Calculated properties

PET-OMAD-S (machine-learned potential) gives Be8Hf3Zr in Fmmm a bulk modulus B of 114 GPa.